Simulation summary

formula	space group	system	functional	result
InRuO4	Pnc2	-	r2SCAN	total magnetic moment per atom 0.00 μ_B/atom
LuSiV	P-62m, No. 189	-	r2SCAN	average volume per atom 18.4 Å3/atom
La4N7NiZr2	Immm, No. 71	double counting: fixed, bands: r2scan, kelvin: 600	r2SCAN+DMFT at 600 K with a fixed double counting, paramagnetic	DMFT bandgap Eg in the PM phase 0.0 eV; largest long-lived local moment along one axis in paramagnetic DMFT 0.39 Bohr magnetons; largest instantaneous local magnetic moment along one axis from DMFT 1.08 Bohr magnetons
GeHfMn	P-62m, No. 189	-	r2SCAN	average volume per atom 16.6 Å3/atom
IrSi2	Fm-3m, No. 225	-	the RPA on a second structure type (on r2SCAN's orbitals)	relative energy of the rutile phase in the random-phase approximation 251 meV atom⁻¹; abs(ΔE_RPA) relative to the rutile phase 251 meV atom⁻¹
MgPo	Fm-3m	(210) surface	r2SCAN	surface energy γ 0.32 J m⁻²
CoMo	P21/m, No. 11	-	PBEsol	calculated band-gap energy 0.00 eV
V2ReO7	Pa-3	-	HSE06	calculated smallest valence-to-conduction band separation at the same k-point 1.02 eV; calculated density 4.12 g/cm3; energy relative to competing phases 26 meV atom⁻¹
AlNS2Ti	C2/m, No. 12	-	r2SCAN+rVV10	E_form -1.49 eV atom⁻¹
Lu2WRu6Sn3	Immm	-	r2SCAN	K0 198 GPa
LaN2STa	P4mm, No. 99	light: lamp, lifetime: 1, gap: HSE06, bands: semilocal	AMSET (on r2SCAN's bands)	electron drift mobility in the PV cell 76.5 cm²/Vs; μp in the cell 12.7 cm²/Vs
YPdF7	P21	(001) surface	r2SCAN	surface energy γ 0.26 J m⁻²
AsMg6	P4/mmm, No. 123	-	r2SCAN	total magnetic moment per atom 0.00 μ_B/atom
Zn2MnSnO6	R-3m	-	r2SCAN+U+rVV10	E_form -1.61 eV atom⁻¹
CuNi3O6	Cmmm	(110) surface	r2SCAN	surface energy γ 1.18 J m⁻²
Th2NiP2	P63/mmc	(20-23) surface, no spin	r2SCAN	surface energy γ 1.54 J m⁻²